Simulation summary

Within r2SCAN meta-GGA, orthorhombic CoIrSi<sub>2</sub> (space group #26) (remark: doubtful: it includes the strain energy of another functional's geometry) is found to have a formation energy of -0.58 eV per atom. trigonal Pb<sub>4</sub>C<sub>3</sub>Ge (space group #156) was studied in rev-vdW-DF2, where its formation energy equals 1.26 eV per atom. Mg2Sn2GeO8 (space group C2/m) was studied in TPSS, where its formation energy equals -2.01 eV per atom. Within DFT (PBEsol), half-Heusler PtHfGe (space group #216) is found to have a formation energy of -0.98 eV per atom. Within DFT (PBEsol), monoclinic Zr<sub>3</sub>CN<sub>2</sub> (space group #12) (C2/m atomic arrangement with 56% mixed pairs) is found to have a formation energy of -1.66 eV per atom. orthorhombic Ga<sub>4</sub>Ag<sub>3</sub> (space group #38) was studied in DFT (PBE), where its formation energy equals 0.02 eV per atom. Within DFT (PBE), Nb2CoCuSn2 (space group P3m1) is found to have a formation energy of 0.05 eV per atom. NbWTe₄ (space group P-6m2) was studied in r²SCAN+rVV10 (remark: doubtful: it includes the strain energy of another functional's geometry), where its formation energy equals -0.28 eV per atom. Within DFT (PBEsol), cubic BiNbK<sub>2</sub>O<sub>6</sub> (space group #225) (remark: doubtful: it includes the strain energy of another functional's geometry) is found to have a formation energy of -1.91 eV per atom. Within DFT (PBEsol), trigonal Sb<sub>2</sub>AlNP<sub>2</sub> (space group #156) is found to have a formation energy of 0.20 eV per atom. Within DFT (PBEsol), orthorhombic NiPtGeSi (space group #31) is found to have a formation energy of -0.54 eV per atom. Na4RuIrO6 (space group C2) was studied in DFT (PBE), where its formation energy equals -1.26 eV per atom.